Computed values

3C-SiC (F-43m, no. 216), gadolinium at the silicon position (Gd_{Si}), charge state -1 / HSE06 (partly with r²SCAN force constants) + T-matrix (remark: not checked against measurements; the defect's scattering is probably a little low; a weak resonance can come from the cell's size; from a small supercell, whose images affect the defect strongly) / phonon frequency at the scattering resonance: 3.2 THz
zincite (ZnO), hydrogen interstitial (H_{i}), charge state +1 / HSE06 (partly with r²SCAN force constants) + T-matrix (remark: not checked against measurements; the defect's scattering is probably a little low; a weak resonance can come from the cell's size; rough, as an atom is too loosely held to be harmonic) / phonon frequency at the scattering resonance: 1.7 THz
MgO (Fm-3m, no. 225), cadmium at the magnesium position (Cd_{Mg}), charge-neutral / HSE06 (partly with r²SCAN force constants) + T-matrix (remark: not checked against measurements) / phonon frequency at the scattering resonance: 4.2 THz
cubic GaAs, phosphorus at the arsenic position (P_{As}), charge-neutral / PBEsol (partly with r²SCAN force constants) + T-matrix (remark: not checked against measurements) / phonon frequency at the scattering resonance: 3.2 THz